Simulation summary

Q: What does LAK on r2SCAN geometries give for an O atom (bonded to 1 In and 3 Zn; 3.33 Å from the defect) at an O vacancy holding two H (charge 0; as two H on metals; the missing O was bonded to 4 Zn; nearest metals Zn at 1.9 Å, Zn at 1.9 Å, Zn at 2.3 Å, Zn at 2.4 Å and Zn at 3.1 Å) in amorphous In-Zn-O with In:Zn = 1:5 (remark: such values missed their lab check; a learned potential made the glass)?
A: The C_Q (e²qQ/h) of ¹⁷O is 1.51 MHz.

Task: estimate the DFT (r2SCAN) result for an O atom (bonded to 1 Ga and 3 Zn; 3.55 Å from the defect) at interstitial H (charge +1; as a hydroxyl; nearest metals Zn at 2.4 Å, Ga at 2.7 Å, Zn at 2.8 Å, Ga at 2.8 Å and Zn at 2.9 Å) in amorphous InGaZnO4 with a low mass density of 5.53 g cm⁻³ (remark: such values missed their lab check; a learned potential made the glass; the sign means little, as η is near 1).
Answer: C_Q (e²qQ/h) of ¹⁷O 2.29 MHz and quadrupolar asymmetry 0.94

Q: What does DFT (r2SCAN) give for an O atom (bonded to 3 In and 1 Ga; 3.61 Å from the defect) at interstitial H (charge +1; as a hydroxyl; nearest metals Ga at 2.4 Å, In at 2.6 Å, Ga at 2.7 Å, Ga at 3.1 Å and Ga at 3.2 Å) in amorphous oxide with a metal composition of In:Ga:Zn = 3:2:1 (remark: such values missed their lab check; a learned potential made the glass; includes a lasting rearrangement of the glass)?
A: The C_Q (e²qQ/h) of ¹⁷O is -2.25 MHz and the quadrupolar asymmetry is 0.14.

Task: estimate the LAK on r2SCAN geometries result for an O atom (bonded to 3 In and 1 Zn; 2.86 Å from the defect) at an O vacancy with one H 2.7 Å away (charge -1; as H on metal; the missing O was bonded to 1 In and 3 Zn; the metals nearest to the vacant site are Zn at 1.6 Å, Zn at 1.8 Å, In at 2.0 Å, Zn at 2.2 Å and Zn at 3.1 Å) in amorphous oxide with a metal composition of In:Ga:Zn = 5:1:6 (remark: such values missed their lab check; a learned potential made the glass; it may ionize in a larger cell; metals trap two of the electrons, and in HSE06 such forms are almost never as stable as charge +1; the sign means little, as η is near 1).
Answer: C_Q (e²qQ/h) of ¹⁷O -1.16 MHz

Task: estimate the DFT (r2SCAN) result for an O atom (bonded to 1 In and 2 Ga; 3.55 Å from the defect) at an O vacancy (charge 0; the missing O was bonded to 1 In and 2 Ga; nearest metals Ga at 1.3 Å, Ga at 1.4 Å, In at 2.6 Å, Ga at 3.3 Å and In at 3.7 Å) in amorphous In-Ga oxide (In:Ga = 1:5) (remark: such values missed their lab check; a learned potential made the glass).
Answer: C_Q (e²qQ/h) of ¹⁷O 4.07 MHz and quadrupolar asymmetry 0.73

Task: estimate the LAK on r2SCAN geometries result for an O atom (bonded to 2 Ga and 2 Zn; 2.93 Å from the defect) at an O vacancy (charge 0; the missing O was bonded to 1 In, 1 Ga and 2 Zn; nearest metals Zn at 1.7 Å, In at 1.7 Å, Zn at 1.8 Å, Ga at 2.4 Å and Ga at 3.6 Å) in amorphous oxide with a metal composition of In:Ga:Zn = 1:4:1 (remark: such values missed their lab check; a learned potential made the glass).
Answer: C_Q (e²qQ/h) of ¹⁷O -1.53 MHz

Task: estimate the LAK on r2SCAN geometries result for an O atom (bonded to 2 In and 2 Zn; 4.00 Å from the defect) at an O vacancy holding one H (charge -1; as H on metal; the missing O was bonded to 1 Ga and 2 Zn; nearest metals Ga at 1.6 Å, Zn at 1.7 Å, Zn at 2.3 Å, Zn at 3.1 Å and Zn at 3.2 Å) in amorphous oxide with a metal composition of In:Ga:Zn = 1:1:4 (remark: such values missed their lab check; a learned potential made the glass; metals trap two of the electrons, and in HSE06 such forms are almost never as stable as charge +1).
Answer: C_Q (e²qQ/h) of ¹⁷O 3.38 MHz

Task: estimate the LAK on r2SCAN geometries result for an O atom (bonded to 1 In and 2 Ga; 3.45 Å from the defect) at an O vacancy (charge +2; the missing O was bonded to 1 In and 2 Ga; nearest metals Ga at 2.0 Å, In at 2.0 Å, Ga at 3.0 Å, Ga at 3.1 Å and Ga at 3.5 Å) in amorphous oxide with a metal composition of In:Ga:Zn = 2:3:1 (remark: such values missed their lab check; a learned potential made the glass).
Answer: C_Q (e²qQ/h) of ¹⁷O 5.01 MHz

Q: What does DFT (r2SCAN) give for an O atom (bonded to 1 In and 2 Ga; 3.18 Å from the defect) at an O vacancy holding two H (charge 0; as two H on metals; the missing O was bonded to 1 In, 1 Ga and 1 Zn; nearest metals Zn at 1.8 Å, Ga at 2.1 Å, In at 2.6 Å, Ga at 3.1 Å and Ga at 3.2 Å) in amorphous oxide with a metal composition of In:Ga:Zn = 1:2:1 (remark: such values missed their lab check; a learned potential made the glass)?
A: The C_Q (e²qQ/h) of ¹⁷O is 5.21 MHz and the quadrupolar asymmetry is 0.61.

Q: What does DFT (r2SCAN) give for an O atom (bonded to 3 In and 1 Ga; 2.62 Å from the defect) at interstitial H (charge +1; as a hydroxyl; nearest metals Ga at 2.5 Å, In at 2.6 Å, In at 2.9 Å, In at 3.0 Å and In at 3.1 Å) in amorphous In-Ga-O with In:Ga = 3:1 (remark: such values missed their lab check; a learned potential made the glass)?
A: The C_Q (e²qQ/h) of ¹⁷O is -4.45 MHz and the quadrupolar asymmetry is 0.47.

Q: What does LAK on r2SCAN geometries give for an O atom (bonded to 3 In and 1 Zn; 3.60 Å from the defect) at interstitial H (charge +1; as a hydroxyl; nearest metals Zn at 2.3 Å, Zn at 2.5 Å, Zn at 2.8 Å, Ga at 3.1 Å and Zn at 3.1 Å) in amorphous oxide with a metal composition of In:Ga:Zn = 3:1:2 (remark: such values missed their lab check; a learned potential made the glass)?
A: The C_Q (e²qQ/h) of ¹⁷O is -3.11 MHz.

Task: estimate the LAK on r2SCAN geometries result for an O atom (bonded to 3 Ga and 1 Zn at 1.86 to 2.13 Å) in amorphous Ga-Zn oxide (Ga:Zn = 2:1) (defect-free, quenched sample 6) (remark: such values missed their lab check; a learned potential made the glass).
Answer: C_Q (e²qQ/h) of ¹⁷O 3.86 MHz